Calculated properties

Q: What does RPBE//rev-vdW-DF2 give for the reaction Ru(acac)3(g) + 9 NH3(g) → Ru(s) + 9 HCN(g) + 6 CO(g) + 39/2 H2(g) (acac: acetylacetonate) (remark: this method missed its lab check, putting depositions too far uphill)?
A: The ZPE-uncorrected reaction energy (electronic energies only) is 25.15 eV, the thermodynamic driving force as ΔG of reaction at 200 °C, each gas at 1 bar is 4.17 eV, the thermodynamic driving force as ΔG of reaction at 300 °C, each gas at 1 bar is 0.81 eV and the thermodynamic driving force as ΔG of reaction at 400 °C, each gas at 1 bar is -2.59 eV.

Q: What does rev-vdW-DF2 give for the reaction MoOCl4(g) + 3 H2(g) → Mo(s) + 4 HCl(g) + H2O(g) (remark: this method missed its lab check, putting depositions too far uphill)?
A: The ZPE-uncorrected reaction energy (electronic energies only) is 0.80 eV, the thermodynamic driving force as ΔG of reaction at 200 °C, each gas at 1 bar is 0.15 eV, the thermodynamic driving force as ΔG of reaction at 300 °C, each gas at 1 bar is -0.02 eV and the thermodynamic driving force as ΔG of reaction at 400 °C, each gas at 1 bar is -0.19 eV.